First-principles data

| crystal | space group | system | method | result |
|---|---|---|---|---|
| Ga2LaO6Y | P4/mmm, no. 123 | fixed LaYAl2O6 cell | PBE | mean distance to the nearest neighbour 2.029 Å; mean distance from the Ga site to its 6 nearest neighbours 1.881 Å |
| TiSe (titanium monoselenide) | P63/mmc, no. 194 | (0001) in-plane biaxial strain of +2.4%, no out-of-plane cell relaxation | PBEsol | mean distance to the nearest neighbour 2.606 Å; shortest distance from Ti to its first shell of neighbours 2.606 Å; longest distance from Ti to its first shell of neighbours 2.606 Å |
| α-quartz SiO2 | P3121 | +2% uniaxial strain along [0001], other dimensions held | PBEsol | mean distance to the nearest neighbour 1.622 Å; shortest distance from Si to its first shell of neighbours 1.622 Å; longest distance from Si to its first shell of neighbours 1.625 Å |
| ordered W0.5Mo0.5O3 | P4cc, no. 103 | (001) in-plane biaxial strain of -2.25%, no out-of-plane cell relaxation | r2SCAN | mean distance to the nearest neighbour 1.805 Å; shortest distance from Mo to its first shell of neighbours 1.706 Å; longest distance from Mo to its first shell of neighbours 1.883 Å |
| InAlN2 | P3m1 | on the lattice of GaAlN2 | PBE | mean distance to the nearest neighbour 1.875 Å; mean distance from the In site to its 4 nearest neighbours 2.025 Å |
| ordered Mg0.5Zn0.5O | R-3m, no. 166 | (0001) in-plane biaxial strain of +2%, no out-of-plane cell relaxation | PBE | mean distance to the nearest neighbour 2.164 Å; shortest distance from Mg to its first shell of neighbours 2.153 Å; longest distance from Mg to its first shell of neighbours 2.153 Å |
| Cd2MgMnS4 | Pm, no. 6 | applied [100]–[001] shear of +3.6% | PBEsol | mean distance to the nearest neighbour 2.433 Å; shortest distance from Cd to its first shell of neighbours 2.506 Å; longest distance from Cd to its first shell of neighbours 2.525 Å |
| GaInLu3N5 | R3m, no. 160 | fixed Sc3InGaN5 cell | LDA | mean distance to the nearest neighbour 2.196 Å; mean distance from the Lu site to its 6 nearest neighbours 2.232 Å |